Computed values

InP/GaInAs2 heterostructure with a cation-first interface and +0% strain in GaInAs2 by HSE06 with PBE spin-orbit shift and PBE potential alignment (remark: positive if it keeps its carrier in the second material) → valence-band discontinuity ΔEV 0.432 eV, ΔECB 0.403 eV
Si3Ge/Si with Al–P pairs at +1.5% strain by VASP (PBE) (remark: positive if it keeps its carrier in the second material) → valence-band discontinuity ΔEV 0.563 eV, ΔECB -0.529 eV
AlIn3PAs3 on AlGaAsSb at +0.95% strain, cation first by HSE06 with PBE spin-orbit shift and PBE potential alignment (remark: positive if it keeps its carrier in the second material) → valence-band discontinuity ΔEV 0.452 eV, ΔECB -0.156 eV
GaP/Si7Ge (ε = +2.49%, cation-first stacking, Al–Si pairs) by HSE06 with PBE spin-orbit shift and PBE potential alignment (remark: positive if it keeps its carrier in the second material) → valence-band discontinuity ΔEV 1.18 eV, ΔECB -0.0852 eV